Calculated properties

Compound & Space group & Theory & Result \\
\hline
Sr2Pt3Al4Si & P-4m2 & DFT-r2SCAN & average net Bader charge per Sr atom 1.39 e; average net Bader charge per Pt atom -2.80 e; average net Bader charge per Al atom 1.74 e; average net Bader charge per Si atom -1.36 e \\
CaIr2Ga2 & I4/mmm & DFT-r2SCAN & average net Bader charge per Ca atom 1.46 e; average net Bader charge per Ir atom -1.27 e; average net Bader charge per Ga atom 0.54 e \\
Pb3PuO6 & R-3 & r2SCAN+U & average net Bader charge per Pb atom 1.37 e; average net Bader charge per Pu atom 2.68 e; average net Bader charge per O atom -1.13 e \\
monoclinic F$_{8}$RhTl$_{2}$ & #12 & DFT-r2SCAN & average net Bader charge per Tl atom 1.72 e; average net Bader charge per Rh atom 1.74 e; average net Bader charge per F atom -0.65 e \\
orthorhombic Au$_{3}$Ca$_{2}$Ge$_{2}$In$_{4}$ & #65 & DFT-r2SCAN & average net Bader charge per Ca atom 1.46 e; average net Bader charge per Au atom -1.20 e; average net Bader charge per In atom 0.46 e; average net Bader charge per Ge atom -0.57 e \\
Y2Ni4GeSi3 & P-4m2 & DFT-r2SCAN & average net Bader charge per Y atom 1.74 e; average net Bader charge per Ni atom -0.73 e; average net Bader charge per Ge atom -0.18 e; average net Bader charge per Si atom -0.12 e \\
C₂H₆AlCl₃Te & Pbcm, No. 57 & r2SCAN+rVV10 & average net Bader charge per Al atom 2.37 e; average net Bader charge per C atom -0.37 e; average net Bader charge per H atom 0.09 e; average net Bader charge per Te atom 0.34 e; average net Bader charge per Cl atom -0.83 e \\
rhombohedral FeNb$_{3}$O$_{24}$P$_{6}$ & #146 & r2SCAN+U & average net Bader charge per Fe atom 2.14 e; average net Bader charge per Nb atom 3.04 e; average net Bader charge per P atom 3.92 e; average net Bader charge per O atom -1.45 e \\
Mg4Au2Ga5 & P2/m & DFT-r2SCAN & average net Bader charge per Mg atom 1.59 e; average net Bader charge per Au atom -1.54 e; average net Bader charge per Ga atom -0.65 e \\
tetragonal Br$_{10}$Ra$_{4}$Sr & #87 & r2SCAN+rVV10 & average net Bader charge per Ra atom 1.61 e; average net Bader charge per Sr atom 1.64 e; average net Bader charge per Br atom -0.81 e \\
orthorhombic F$_{4}$SnV & #65 & r2SCAN+U & average net Bader charge per Sn atom 1.67 e; average net Bader charge per V atom 1.63 e; average net Bader charge per F atom -0.82 e \\
rhombohedral Bi$_{3}$S$_{8}$TiTl$_{3}$ & #166 & r2SCAN+rVV10 & average net Bader charge per Tl atom 0.64 e; average net Bader charge per Bi atom 1.37 e; average net Bader charge per Ti atom 1.88 e; average net Bader charge per S atom -0.99 e \\
monoclinic Ga$_{5}$Zn$_{2}$ & #15 & DFT-r2SCAN & average net Bader charge per Zn atom 0.06 e; average net Bader charge per Ga atom -0.02 e \\
Ca6Pd5Sn & Immm & DFT-r2SCAN & average net Bader charge per Ca atom 1.33 e; average net Bader charge per Pd atom -1.35 e; average net Bader charge per Sn atom -1.23 e \\
rhombohedral N$_{2}$Nb$_{3}$ & #167 & DFT-r2SCAN & average net Bader charge per Nb atom 1.16 e; average net Bader charge per N atom -1.74 e \\
CsAgCdCl4 & P21/m & r2SCAN+rVV10 & average net Bader charge per Cs atom 0.88 e; average net Bader charge per Ag atom 0.59 e; average net Bader charge per Cd atom 1.14 e; average net Bader charge per Cl atom -0.65 e \\
Nb2Rh2In & P4/mbm & DFT-r2SCAN & average net Bader charge per Nb atom 1.19 e; average net Bader charge per Rh atom -1.18 e; average net Bader charge per In atom -0.01 e \\
tetragonal Ge$_{3}$Y$_{5}$ & #140 & DFT-r2SCAN & average net Bader charge per Y atom 1.39 e; average net Bader charge per Ge atom -2.22 e \\
triclinic C$_{17}$H$_{11}$Cl$_{2}$CuHgN$_{5}$ & #2 & r2SCAN+rVV10 & average net Bader charge per Cu atom 1.09 e; average net Bader charge per Hg atom 0.83 e; average net Bader charge per C atom 0.28 e; average net Bader charge per N atom -1.33 e; average net Bader charge per H atom 0.12 e; average net Bader charge per Cl atom -0.67 e \\
orthorhombic GaIn$_{5}$La$_{6}$ & #65 & DFT-r2SCAN & average net Bader charge per La atom 1.19 e; average net Bader charge per In atom -1.17 e; average net Bader charge per Ga atom -1.29 e \\
BaBe2N2 & I4/mcm & DFT-r2SCAN & average net Bader charge per Ba atom 1.40 e; average net Bader charge per Be atom 1.69 e; average net Bader charge per N atom -2.39 e \\
orthorhombic Au$_{5}$MnPd$_{2}$ & #55 & DFT-r2SCAN & average net Bader charge per Mn atom 1.08 e; average net Bader charge per Pd atom -0.05 e; average net Bader charge per Au atom -0.20 e \\
Sc2Zn5Ga & Cmcm & DFT-r2SCAN & average net Bader charge per Sc atom 1.55 e; average net Bader charge per Zn atom -0.43 e; average net Bader charge per Ga atom -0.94 e \\
ScZrPd & Cmcm & DFT-r2SCAN & average net Bader charge per Sc atom 1.49 e; average net Bader charge per Zr atom 0.32 e; average net Bader charge per Pd atom -1.80 e \\